crystal  symmetry  system  method  remark  result
TaCu  P4/nmm, No. 129  -  WC  -  mean density of states in a window of roughly ±0.2 eV centred on E$_{F}$ 0.767 states/eV per atom; average Fermi velocity 4.501 10⁵ m/s
Zr2Ru3PdSi3  Amm2  (010) surface, 21.7 Å film  LDA  doubtful: it includes the strain energy of another functional's geometry  surface energy γ 2.71 J/m^2
FePt$_{2}$Ga  I4/mmm, No. 139  (100) surface, 7.8 Å film  HSE06  -  mean density of states in a window of roughly ±0.2 eV centred on E$_{F}$ 0.309 states/eV per atom
cadmium carbodiimide  I-42d, No. 122  (110) surface, 13.8 Å film  LDA  -  calculated E$_{gap}$ 2.08 eV
FeSbTe  P2$_{1}$/c, No. 14  -  GGA-PBEsol  -  shortest interatomic distance 2.467 Å
ordered GaP$_{0.5}$Sb$_{0.5}$  C2/m, No. 12  (010) surface, 3.7 Å film  HISS  doubtful: it includes the strain energy of another functional's geometry  surface energy γ 0.36 J/m^2
In5N3P2  R3m  -  HSE06  doubtful: it includes the strain energy of another functional's geometry  formation enthalpy 0.10 eV per atom
LaY5Al4  P4/mmm  neutral La vacancy, 40-atom cell, from the pure elements  r²SCAN+SOC  doubtful: it includes the strain energy of another functional's geometry  ΔE$_{f}$ 1.54 eV
LiCaBi  Pnma, No. 62  -  r²SCAN  -  calculated E$_{gap}$ 0.92 eV
HfMn$_{5}$O$_{6}$  P-6, No. 174  -  HSE06  not the ground state  calculated E$_{gap}$ 0.00 eV
Zr$_{2}$TaFe  P4mm, No. 99  (110) surface, 6.6 Å film  GGA-PBEsol  -  net magnetization 0.00 μB/atom
IrPt$_{4}$Pd$_{3}$  C2/m, No. 12  neutral Pd-on-Ir antisite defect (PdIr), 32-atom cell  HSE06  -  mean density of states in a window of roughly ±0.4 eV centred on E$_{F}$ 1.090 states/eV per atom